Calculations on the etch step (*O)SiF2(CH3) + HF(g) + H2O(g) → *OH + H2O(g) + SiF3(CH3)(g) (HF breaking the last Si-O back bond, with H2O as the proton's relay) on α-cristobalite SiO2(101) at a single-silanol coverage of 4.9 groups/nm² (1.63 nm² slab model) with r2SCAN+rVV10 (remark: charges from the smooth valence density) yield a Bader charge of the reacting Si atom at the transition state of 3.16 e and a Bader charge of the reacting F atom at the transition state of -0.85 e.

Calculations on the reaction Ti(NMe2)4 → Ti(NMe2)3* + NMe2* (dissociative adsorption) on bare β-Si3N4(0001) (lateral cell size 1.50 nm²) with r2SCAN+rVV10 (remark: charges from the smooth valence density) yield a Bader charge of the reacting Si atom at the transition state of 3.05 e and a Bader charge of the reacting Ti atom at the transition state of 2.01 e.